Computed values

[Mo(NH3)(H2O)5]³⁺ in aqueous solution, octahedral, spin multiplicity 4 | B3LYP-D4/C-PCM with no outer waters | bond length from Mo to ammonia: 2.180 Å | shortest bond length from Mo to water: 2.139 Å | longest bond length from Mo to water: 2.166 Å